DFT results

crystal & case & functional & remark & common logarithm of the rate constant of the forward reaction in s⁻¹ per site, at 200 °C and unit coverages & common logarithm of the rate constant of the forward reaction in s⁻¹ per site, at 300 °C and unit coverages & common logarithm of the rate constant of the forward reaction in s⁻¹ per site, at 400 °C and unit coverages \\
\hline
reaction Ru(C6H6)(chd)* + O* → Ru(cyclo[CCHCHCHCHCH])(chd)* + OH* on Ru(0001) precovered with 5.0 O per nm² & 1.59 nm² cell, chd: 1,3-cyclohexadiene & harmonic transition-state theory on RPBE//rev-vdW-DF2 & the barrier may be too high, as the path starts above the reactants' lowest state; a lower path, on which other bonds change too, may exist; may be too fast, as any rise to the separated fragments isn't counted & -0.6 & 1.8 & 3.5 \\